{"compound": "Al2SbAs", "space_group": "P-4m2", "system": "Zr replacing Al (Zr_Al)", "method": "derived from HSE06, and from the study of a defect (r2SCAN+rVV10, against HSE06's band edges)", "formation energy of the ionised zirconium dopant for a Fermi level at the conduction band edge [eV]": 2.90}